First-principles data

formula & space group & system & functional & ¹⁷O nuclear quadrupole coupling e²Qq/h [MHz] & Voronoi spin population of the atom [electrons] \\
\hline
monoclinic ZrO2 & P21/c & Mg on Zr's site next to N on O's site, charge +2, spin 1/2, on the O site with 3 Zr at a mean 2.09 Å, about C1 symmetry, nucleus: O with 1 N at 1.31 Å and 2 Zr at 2.17 to 2.47 Å, 1.31 Å from the atom with the most spin & r²SCAN on HSE06 geometries & -11.3 & 0.211 \\
monoclinic HfO2 & P21/c & Tc on Hf's site, charge +1, spin 1, about C1 symmetry, nucleus: O with 1 Tc at 2.08 Å and 3 Hf at 2.19 to 2.29 Å, 2.08 Å from the atom with the most spin & r²SCAN on HSE06 geometries & -3.75 & 0.054 \\